First-principles data

With GGA-PBEsol, we obtain for VO2 (space group C2/m) a longitudinal wave velocity of the polycrystalline aggregate of 7.446 km s⁻¹, a polycrystalline shear wave velocity of 3.927 km s⁻¹ and an elastic Debye temperature θD of 604.8 K. Experimentally, VO2 (phase not stated) has a Debye temperature of 700 K (powder, calorimetric, insulating phase, evaluated at 150 K).

Calculations on ZrTi2V6Mn3 (space group Immm) with GGA-PBEsol yield a longitudinal wave velocity of the polycrystalline aggregate of 6.109 km s⁻¹, a polycrystalline shear wave velocity of 2.728 km s⁻¹ and an elastic Debye temperature θD of 386.5 K.